First-principles data

According to a dielectric-dependent hybrid + SOC, the β-Al₀.₂₅In₀.₂₅Ga₁.₅O₃–β-Al₀.₇₅In₀.₅Ga₀.₇₅O₃ heterointerface on a (2̄01) β-Ga₂O₃ substrate has a conduction band step from β-Al₀.₂₅In₀.₂₅Ga₁.₅O₃ to β-Al₀.₇₅In₀.₅Ga₀.₇₅O₃ of 0.082 eV, a theoretical band gap Eg of β-Al₀.₂₅In₀.₂₅Ga₁.₅O₃ of 5.051 eV and a theoretical band gap Eg of β-Al₀.₇₅In₀.₅Ga₀.₇₅O₃ of 4.969 eV. According to r2SCAN+rVV10, Ti₃Al (0001) deposited on PdCoO₂ (0001) has a work of separation W_sep of 6.65 J m-2, a shortest film–substrate distance of 2.58 Å and a Φ(Ti₃Al) − Φ(PdCoO₂) of -0.12 eV. At the r2SCAN+rVV10 level, SnS₂ (0001) deposited on cubic ZnS (111)A shows a work of separation W_sep of 0.43 J m-2, a shortest film–substrate distance of 2.62 Å and an interface dipole potential step ΔV of -0.04 eV. At the r2SCAN with HSE06 band edges level, the a-Al₂O₃–crystalline AlTi interface, with 4.5 interfacial O atoms per nm² (remark: a learned potential made the glass; doubtful) shows a φBp of 4.804 eV. At the r2SCAN+rVV10 with HSE06 band edges level, the SrHg (110)/TiS₃ (001) contact (remark: this method failed a lab check: a barrier's change between two metals on one substrate) shows a φBn of 0.34 eV and a φBp of 0.74 eV. At the r2SCAN level, largely disordered Zn3Al on amorphous HfSiO4 with 7 O/nm² between them (remark: a learned potential made the glass; this method failed its lab check) shows an effective work function (EWF) of 4.324 eV. At the r2SCAN+rVV10 level, Pm-3m ScF3(100) on P4/nmm PrSF(001) shows a work of separation W_sep of 0.83 J m-2, a shortest film–substrate distance of 2.24 Å and an interface dipole potential step ΔV of 1.79 eV. According to r2SCAN+rVV10, Ag (111) deposited on HfMo₂ (110) has a work of separation W_sep of 3.02 J m-2, a shortest film–substrate distance of 2.76 Å and a Φ(Ag) − Φ(HfMo₂) of 0.40 eV. According to r2SCAN, the Ca₅Si₃/Si (100) interface, with Ga segregation has an interface energy of 0.32 J m-2. According to r2SCAN+rVV10, P-4m2 InGaP2(100) [zincblende (110)] on P-4m2 Ga2AsP(112) [zincblende (110)], fit 4 (remark: not checked against measurements) has a valence band step from Ga₂AsP to InGaP₂ of -0.13 eV and a conduction band step from Ga₂AsP to InGaP₂ of -0.13 eV. According to r2SCAN, the AuPb₂/AlN (0001̄) interface has an interface energy of 2.04 J m-2. At the HSE06 + SOC level, Zn0.6875Cd0.3125S/MgS0.875Se0.125 on GaAs(001) shows a conduction band step from Zn₀.₆₈₇₅Cd₀.₃₁₂₅S to MgS₀.₈₇₅Se₀.₁₂₅ of 0.745 eV, a valence band step from MgS₀.₈₇₅Se₀.₁₂₅ to Zn₀.₆₈₇₅Cd₀.₃₁₂₅S of 0.821 eV, a theoretical band gap Eg of Zn₀.₆₈₇₅Cd₀.₃₁₂₅S of 2.668 eV and a theoretical band gap Eg of MgS₀.₈₇₅Se₀.₁₂₅ of 4.234 eV.